Simulation summary

r2SCAN+U gives MgNiO6Pt2 [Cmmm, no. 65] an enthalpy of formation of -1.29 eV per atom.
r²SCAN gives La2Ni2Sr [P4/mbm, no. 127] an enthalpy of formation of -0.05 eV per atom.
r2SCAN+U+rVV10 predicts that Cl8Fe2K3 [P-1, no. 2] has an enthalpy of formation of -1.63 eV per atom.
r²SCAN gives Ga5Mg2 [C2/m, no. 12] an enthalpy of formation of -0.03 eV per atom. Experimentally, Ga5Mg2 (I4/mmm) has a formation enthalpy of -69.3 kJ/mol (referred to solid Mg and solid Ga).
r²SCAN gives Cr2MnNa3Se6 [C2/m, no. 12] an enthalpy of formation of -1.06 eV per atom.
r²SCAN predicts that Ag2Sr3Zn4 [C2/m, no. 12] has an enthalpy of formation of -0.26 eV per atom.
r²SCAN predicts that H6IrNd [R-3m, no. 166] has an enthalpy of formation of -0.56 eV per atom.
r2SCAN+rVV10 predicts that FrN4 [P6/mmm, no. 191] has an enthalpy of formation of -0.21 eV per atom.